First-principles data

Crystal & Symmetry & experiment & Method & Remark & Theoretical density [g/cm3] \\
\hline
PtGeO4 & Cmmm & - & r2SCAN & - & 9.07 \\
BaF6Mn & Fm-3m & BaF6Mn (BaGeF6 type, R-3m): density = 4.58 g/cm³ (X-ray density) & r2SCAN+U & - & 3.01 \\
K2O10UW2 & Pnma & - & r2SCAN & - & 6.08 \\
AsO4Pd & Cm & - & r2SCAN & elastically unstable & 6.17 \\
BaCaGeS4 & P2_1/m & - & r2SCAN+rVV10 & elastically unstable & 3.57 \\
Ag3Hf3S8 & R-3m & - & r2SCAN & elastically unstable & 6.01 \\
Ba3In2Zn & Cmmm & - & r2SCAN & - & 5.28 \\
Ir4Sc3Zr & R-3m & - & r2SCAN & - & 12.1 \\
BIr2 & P6_3/mmc & - & r2SCAN & - & 18.5 \\
C10H18O10Sr & P-1 & - & r2SCAN+rVV10 & - & 1.84 \\
Y3InO6 & Cmc21 & - & r2SCAN & - & 5.76 \\
AlSe4V2 & Fd-3m & - & r2SCAN & - & 4.95 \\